First-principles data

When ordered BaHf0.5Ti0.5O3 [P4/mmm, #123] is calculated with DFT-r2SCAN, the V/N is 14 Å³ per atom.

When Ba4Bi3HgO12 [R-3] is calculated with r2SCAN+rVV10, the width of the transparency window above the lowest plasmon is 0.59 eV, the hyperbolic bandwidth is 0.52 eV, the chroma C* is 3, the CIE 1976 lightness (L*) is 49, the CIE a* is 3 and the b* is 0.0.

We ran r2SCAN+rVV10 on KNbS2 [P21/m] and found that its shear modulus of elasticity is 43 GPa and its E-modulus is 108 GPa.

When Cu2ZnSiTe4 [I-4, #82] (temperature: 600, bands: hse06, carriers: holes, doping: 19) is calculated with AMSET without the carriers' screening of phonons (r2SCAN's bands fitted to HSE06's, with spin-orbit coupling), the S (AMSET, p = 10¹⁹ cm⁻³, T = 600 K) is 362 μV K⁻¹, the peak thermoelectric power factor (PF) for holes calculated with AMSET at 600 K is 30.9 μW/(cm K²), the AMSET best-axis power factor S²σ at optimal hole doping at 600 K is 31.2 μW/(cm K²), the ratio of the maximum p-type power factor along the best axis to the worst-axis power factor at the same carrier concentration (AMSET, 600 K) is 1.0 and the maximum p-type thermoelectric figure of merit at 600 K (assumed κ_L) is 1.01.

We ran DFT-r2SCAN on NbO-type tungsten mononitride and found that its theoretical electronic band gap is 0.0 eV.

When AgCuSiTe3 [Cc] is calculated with DFT-r2SCAN, the V/N is 28 Å³ per atom.

We ran DFT-r2SCAN on Zr6InSb(201) [Pm-3, #200] and found that its E_surf is 1.5 J/m^2.

When TiOsP(10-11) [P-62m, #189] is calculated with r2SCAN+rVV10, the E_vac − E_F is 4.0 eV.

We ran G0W0 from r2SCAN on RbHgZnF6 [F-43m, #216] and found that its G0W0 band narrowing at the Fermi level (r2SCAN starting point) is -2 %, its occupied quasiparticle bandwidth from one-shot GW on r2SCAN is 6.42 eV and its quasiparticle renormalization factor Z at E_F from G₀W₀ on top of r²SCAN is 0.50.

We ran r2SCAN+rVV10 on rhombohedral cesium lead fluoride(12-32) and found that its E_surf is 0.3 J/m^2.

When Sc2TiPt6Al3(100) [I4/mmm, #139] is calculated with DFT-r2SCAN, the E_vac − E_F is 4.2 eV.

When La2Ni2I [P-6m2, #187] is calculated with DFT-r2SCAN, the net magnetic moment μ is 0.0 μ_B/atom.